Simulation summary

Calculations on TlAlSe₂ in #140 with DFT-r2SCAN yield an average electron effective mass of 0.29 mₑ. With r2SCAN+rVV10, we obtain for beta-GaSe in P63/mmc an average electron effective mass of 0.33 mₑ. When it is measured, the electron mass is 0.5 m_e (hexagonal, in the basal plane). With DFT-r2SCAN, we obtain for AuAlS₂ in #166 an average electron effective mass of 0.32 mₑ. Calculations on ilmenite-type TiSnO3 in R-3 with DFT-r2SCAN yield an average electron effective mass of 1.86 mₑ. With DFT-r2SCAN, we obtain for LaAgO₂ in #166 an average electron effective mass of 0.40 mₑ. With DFT-r2SCAN, we obtain for tetragonal CsAgCl₂ an average electron effective mass of 0.38 mₑ. Calculations on CdGe2O5 in P-1 with DFT-r2SCAN yield an average electron effective mass of 0.27 mₑ. Calculations on RuMo₂Se₄ in #2 with DFT-r2SCAN yield an average electron effective mass of 0.74 mₑ. Calculations on monoclinic Cu₂SiS₃ in #9 with DFT-r2SCAN yield an average electron effective mass of 0.33 mₑ. With r2SCAN+rVV10, we obtain for KAg₂PS₄ in #121 an average electron effective mass of 0.27 mₑ. Calculations on TlYS₂ in #166 with r2SCAN+rVV10 yield an average electron effective mass of 0.94 mₑ. With DFT-r2SCAN, we obtain for SrCdZnO₃ in #63 an average electron effective mass of 0.36 mₑ. Calculations on InSn2ICl4 in I4/mcm with DFT-r2SCAN yield an average electron effective mass of 0.30 mₑ. Calculations on TlIn₃Br₄ in #38 with DFT-r2SCAN yield an average electron effective mass of 0.26 mₑ. Calculations on FeOsP₈ in #5 with DFT-r2SCAN yield an average electron effective mass of 0.44 mₑ. With DFT-r2SCAN, we obtain for YSnSbO₆ in #149 an average electron effective mass of 0.40 mₑ. With r2SCAN+rVV10, we obtain for KInTe₂ in #119 an average electron effective mass of 0.18 mₑ. Calculations on Sr4SnS5 in Imm2 with DFT-r2SCAN yield an average electron effective mass of 0.33 mₑ. Calculations on 2H-tin(IV) sulfide in #164 with r2SCAN+rVV10 yield an average electron effective mass of 0.46 mₑ. Calculations on AgHgScI6 in P312 with r2SCAN+rVV10 yield an average electron effective mass of 0.86 mₑ. Calculations on beta-zirconium nitride chloride with r2SCAN+D4 yield an average electron effective mass of 0.81 mₑ. With DFT-r2SCAN, we obtain for CaCdSn₂O₆ in #146 an average electron effective mass of 0.27 mₑ. Calculations on Mg5Sb2Te2 in P-3m1 with DFT-r2SCAN yield an average electron effective mass of 0.30 mₑ. Calculations on PbSnI₄ in #11 with DFT-r2SCAN yield an average electron effective mass of 0.34 mₑ. Calculations on BeSiP₂ in #122 with DFT-r2SCAN yield an average electron effective mass of 0.36 mₑ. With r2SCAN+rVV10, we obtain for rhombohedral BiI3 in R-3 an average electron effective mass of 0.83 mₑ. With r2SCAN+rVV10, we obtain for cesium chromium tribromide in #15 an average electron effective mass of 4.04 mₑ. With r2SCAN+rVV10, we obtain for chromium sulfide chloride in #109 an average electron effective mass of 1.02 mₑ. Calculations on TlSe-type thallium indium disulfide with DFT-r2SCAN yield an average electron effective mass of 0.41 mₑ. Calculations on CaBePH in #156 with DFT-r2SCAN yield an average electron effective mass of 0.56 mₑ. Calculations on YCuTe₂ in #186 with DFT-r2SCAN yield an average electron effective mass of 0.61 mₑ. With r2SCAN+rVV10, we obtain for NaSn₂N₃ in #36 an average electron effective mass of 0.19 mₑ.